Computed values

formula; case; theory; remark; d(H–N) at the TS (bond formed) [Å]; d(Sn–O) at the TS (bond formed) [Å]; transition-state interatomic distance of the O–H bond broken in the reaction [Å]; transition-state interatomic distance of the Sn–N bond broken in the reaction [Å]; lower bound on the imaginary frequency of the transition state [cm⁻¹]
amorphous SiO2 with a surface OH concentration of 4.1 per nm²; "reaction O-H* + (O)2Sn(NMe2)2* → (O)3Sn(NMe2)* + HNMe2 (later ligand exchange; following O-H* + Sn(NMe2)4 → O-Sn(NMe2)3* + HNMe2 and then O-H* + O-Sn(NMe2)3* → (O)2Sn(NMe2)2* + HNMe2; the grafted Sn is bonded to two O of the surface), 1.45 nm² surface cell"; r2SCAN+rVV10; one patch of a glass that a learned potential made; 1.43; 2.85; 1.08; 2.10; 67